Crystal & Case & Functional & Transition-state interatomic distance of the Al–O bond made in the reaction [Å] & Transition-state interatomic distance of the C–O bond made in the reaction [Å] & R(Al-C) in the transition-state geometry, bond broken [Å] & Lower bound on ν_imag at the transition state [cm^-1] \\
\hline
α-cristobalite SiO2(101) with single silanols (one OH per surface Si) at 4.9 per nm² & reaction O-AlMe2* + O3 → O-AlMe(OOOMe)* (oxidant's insertion; following O-H* + AlMe3 → O-AlMe2* + CH4; the grafted Al is bonded to one O and one OH of the surface), 1.63 nm² cell & r²SCAN+rVV10 & 1.86 & 2.73 & 2.29 & 91 \\